Computed values

isolated neutral S–Ba atom pair, lowest electronic state found, unrestricted calculation by scalar-relativistic r2SCAN -> net number of unpaired electrons at 0.25 Å 4, net number of unpaired electrons at 0.35 Å 0.00, net number of unpaired electrons at 0.4 Å 0.00, net number of unpaired electrons at 0.45 Å 0.00, net number of unpaired electrons at 0.5 Å 2, net number of unpaired electrons at 0.6 Å 2
orthorhombic disilicon dinitride oxide in Cmc2$_{1}$, O-vacancy pair (ON–VSi), net charge -1 e by DFT (r2SCAN) (remark: such values missed their lab check) -> N 1s XPS binding energy shift from the pristine host (initial-state approximation, one atom 3.3 Å away from the defect center) 0.52 eV, N 1s XPS binding energy shift from the pristine host (initial-state approximation, one atom 3.9 Å away from the defect center) -0.88 eV, N 1s XPS binding energy shift from the pristine host (initial-state approximation, one atom 4.0 Å away from the defect center) -0.89 eV, initial-state chemical shift of the O 1s binding energy with respect to the defect-free host, averaged over 2 atoms located 4.5 Å from the center of the defect -0.38 eV, N 1s XPS binding energy shift from the pristine host (initial-state approximation, one atom 4.6 Å away from the defect center) -0.30 eV, N 1s XPS binding energy shift from the pristine host (initial-state approximation, one atom 5.0 Å away from the defect center) -0.39 eV
gas-phase dissociation WPhF5⁻ → WF5 + Ph⁻ by ωB97M-V//ωB97X-D3(BJ) (remark: not checked against measurements) -> dissociation energy at 0 K 4.50 eV
pristine Mo(110) compared with an amorphous Si$_{3}$N$_{4}$ surface carrying 4.3 NH$_{2}$ and 4.3 NH groups per nm², initial uptake of MoCl5 after the inhibitor methanesulfonic acid (100 Pa; a layer with a one-molecule gap in each cell wherever it stays), 10 Pa precursor partial pressure by transition-state theory on rev-vdW-DF2//r2SCAN+rVV10 (no better than guessing on published processes) (remark: this method missed its lab check on sticking probabilities; first steps on ideal surfaces, not a film's selectivity; one patch of a glass that a learned potential made; the slab has a lower form; this approach missed its lab check on selectivity; uptake on Mo(110) is rough; uptake on Si3N4 is rough) -> orders of magnitude by which uptake on Mo(110) is faster than on Si$_{3}$N$_{4}$ at 250 °C 6.5, orders of magnitude by which uptake on Mo(110) is faster than on Si$_{3}$N$_{4}$ at 400 °C 5.6
clean Mo(110) single-crystal surface, ordered monolayer of the thiol C6H5F9S (R-SH → RS* + ½ H2, R = 1H,1H,2H,2H-perfluorohexyl), 3.58 molecules per square nanometre, with 1 in the computational cell by r2SCAN+rVV10 on rev-vdW-DF2 geometries (remark: this kind of calculation missed its lab check; such changes were mostly too negative) -> coating-induced work function change 0.02 eV
H-terminated Si(100)-(2×1), one H per surface dimer atom, inhibitor layer of ethanol (bound by EtOH → C2H5O* + H*, opening a bond of the surface), supercell area of 1.18 nm² by HSE06-D3(BJ)//r2SCAN+rVV10 (remark: r2SCAN+rVV10 missed its lab check on layers' densities and losses; this layer may not form) -> full-layer coverage, until sites run out or further molecules gain over 0.5 eV less than the first 3.4 molecules per nm²
unsupported 6-cation-layer HfO$_{2}$ (110) slab cleaved from the tetragonal P42/nmc phase, both surfaces with 1 × (2 Cl in place of one O) per 26 Å² cell each, indexed to a 3.6 Å × 3.6 Å × 5.2 Å cell by one-shot HSE06 on r2SCAN+rVV10 orbitals and geometries (remark: not checked against measurements; the film left that phase as it relaxed, and what it became depends on the search) -> surface excess energy per unit area, averaged over the top and bottom surfaces and referenced to the crystal and free HCl and H$_{2}$O at 0 K 0.605 J m-2, E − E$_{ref}$ (ref.: bulk monoclinic P21/c with isolated HCl and H$_{2}$O at 0 K) 319.2 meV per cation
hexagonal gallium nitride, Ge-for-N substitution (GeN), net magnetization 1 μB (q = 0), 0 μB (q = -1) by DFT (r2SCAN) (remark: such values missed their lab check) -> structural relaxation energy of the q = 0 state from the atomic positions of the q = -1 state 0.46 eV, Huang–Rhys factor in charge state 0, starting from the geometry of charge state -1 11, accepting-mode phonon energy ħΩ for charge state 0, along the 0/-1 configuration coordinate 33 meV, structural relaxation energy of the q = -1 state from the atomic positions of the q = 0 state 0.49 eV, Huang–Rhys factor in charge state -1, starting from the geometry of charge state 0 12, accepting-mode phonon energy ħΩ for charge state -1, along the 0/-1 configuration coordinate 35 meV
C in place of one Ti atom 2.2 Å below the TiN(100) surface, optimized geometry has C off its nominal site by RPBE on rescaled rev-vdW-DF2 geometries (remark: the same calculation in rev-vdW-DF2 missed its lab check on pure metals; metastable, as a structure with a displaced host atom lies over 1 eV lower; reference state: run without spin, though it may be magnetic) -> energy change on moving the impurity to this site from an equivalent site 4.2 Å below the surface -0.05 eV
the gas-phase reaction MoCp2H2 + NH3 → MoCpH2(NH2) + CpH by transition-state theory on ωB97M-V//PBE0-D3(BJ) (remark: not checked against measurements; the barrier from the reactants' complex may be much higher) -> log10(k′/s⁻¹), with k′ the pseudo-first-order rate constant at 100 Pa co-reactant and 200 °C -22.6, log10(k′/s⁻¹), with k′ the pseudo-first-order rate constant at 100 Pa co-reactant and 300 °C -18.2, log10(k′/s⁻¹), with k′ the pseudo-first-order rate constant at 100 Pa co-reactant and 400 °C -15.1
gaseous SnCl3(OMe), name: trichloro(methoxo)tin by ωB97M-V without VV10//ωB97X-D3(BJ) (remark: not checked against measurements) -> electronic contribution to the mean static polarizability 14.1 Å^3
the reaction CHCHC* → CCHC* + H* on Rh(111) precovered with 4.0 I per nm², 1.01 nm² cell by r2SCAN+rVV10//rev-vdW-DF2 (remark: the same calculation in rev-vdW-DF2 missed its lab check on clean surfaces' barriers; the slab's lower magnetic state isn't used) -> forward barrier E$_{a}$,fwd, referenced to the adsorbed reactant 0.82 eV, reverse activation energy relative to the separately adsorbed products 0.52 eV, ΔE$_{TS}$ relative to the clean surface (gas-phase reference for both) 0.72 eV
polar orthorhombic (Pca21) Hf$_{0.5}$Zr$_{0.5}$O$_{2}$ with In on 12.5% of the cation sites and compensating vacancies on 3.12% of the O sites, σ = 0, one Hf$_{14}$Zr$_{14}$In$_{4}$O$_{62}$ SQS supercell, coherent polarization reversal with polar/spacer layer exchange by HSE06 on r2SCAN+rVV10 geometries (remark: not checked against measurements) -> ferroelectric switching barrier 40.8 meV per formula unit
lone Mo adatom on stepped Au(111) at the B step (triangular microfacet) by transition-state theory on RPBE with r2SCAN+rVV10's prefactor (remark: the same calculation in r2SCAN+rVV10 missed its lab check on barriers; the adatom is metastable, as it's lower once it enters or rearranges the surface) -> terrace site-to-site jump frequency per path at 25 °C 2.2e+10 s⁻¹, terrace site-to-site jump frequency per path at 100 °C 4.9e+10 s⁻¹
C in Fd-3m, coherent twin boundary on (111), with 10×10²⁰ free holes per cm³ by DFT (r2SCAN) -> dilatation normal to the fault plane 0.028 Å
surface decomposition of AlCl$_{2}$* to AlCl* + Cl* on the Al termination of θ-CuAl$_{2}$(001) by r2SCAN+rVV10//rev-vdW-DF2 (remark: the same calculation in rev-vdW-DF2 missed its lab check) -> forward barrier E$_{a}$,fwd, referenced to the adsorbed reactant 0.57 eV